Compound; Symmetry; Case; expt.; Theory; Remark; Result
tetragonal MoNTa(101) surface; P4/nmm; 5.7 Å thin film; -; r2SCAN+SOC; -; work function 4.55 eV
monoclinic AlCu4; P2_1/m; -; -; GGA-PBEsol; -; formation energy -0.17 eV/atom
V2GaC; P63/mmc; Ge substituting for Ga, 1 in 8; -; LDA; doubtful: it includes the strain energy of another functional's geometry; substitution energy -0.03 eV
orthorhombic Ca3N3V; Cmcm; Cr at the vanadium position, 1 in every 4 substituted; -; HSE; -; substitution energy 1.93 eV
cubic Ge6Rh7Sc4; Im-3m; -; a = 8.126 Å (U4Re7Si6 type); r²SCAN; -; lattice constant a 8.122 Å
SrAuP; Immm; (100) surface, 4.3 Å film; -; r2SCAN+SOC; -; ionization energy 3.77 eV
GdVO4; I41/amd; (100) surface, 7.2 Å film; -; GGA-PBEsol; -; electron affinity 4.21 eV
hexagonal ordered Mg2IrGe0.5Si0.5; P-6m2; -; -; LDA; -; calculated band gap 0.00 eV